According to r2SCAN, BaIn2F8 (space group #12) has a formation energy per atom of -3.22 eV/atom. At the r2SCAN level, Cu2TiSb (space group #123) shows a formation energy per atom of -0.16 eV/atom. At the r²SCAN+U level, K5PuF9 (space group #36) shows a distance between the nearest plutonium and fluorine atoms of 2.24 Å and a distance between the nearest potassium and fluorine atoms of 2.57 Å. According to r2SCAN, ScFe6P4 (space group P-6m2) has a net magnetic moment μ of 0.00 μB per atom. At the r²SCAN+U level, YNi2PaO6 (space group #14) shows an average spin moment ms per Ni site including the moments it induces of 2 Bohr magnetons. At the r²SCAN shifted to the HSE06 gap level, Ba2OF2 (space group #72) shows a refractive index n (λ → ∞) of 1.62, a high-frequency dielectric constant ε∞ of 2.62, an index of refraction at 589 nm of 1.64, a birefringence in the long-wavelength limit of 0.037, a Δn at 589 nm of 0.039 and an Abbe value of 41. According to r2SCAN, LaCuIn4 (space group #63) has a theoretical bandgap energy of 0.00 eV. At the HSE06 level, Cs2In3 (space group #139) shows a theoretical bandgap energy of 0.18 eV. At the r2SCAN level, Sr2Mg15Zn2 (space group R-3m) shows a bulk elastic modulus of 35 GPa. According to r²SCAN+rVV10 shifted to the HSE06 gap, francisite-type BiCu3O2(SeO3)2I has a refractive index n (λ → ∞) of 2.16, a high-frequency dielectric constant ε∞ of 4.68, an index of refraction at 589 nm of 2.30, a birefringence in the long-wavelength limit of 0.120, a Δn at 589 nm of 0.191 and a direct absorption edge (α = 1 μm⁻¹) of 2.68 eV. At the r²SCAN+U level, Ba2SrCo2O6 (space group #166) shows a hole effective mass in the ab plane of 1.6 m_e. At the r²SCAN+rVV10 level, C12H14O4S3 (space group P-1) shows an effective hole mass parallel to a of 3.7 m_e and a hole effective mass mh* at 7° from the b* axis of 22 m_e.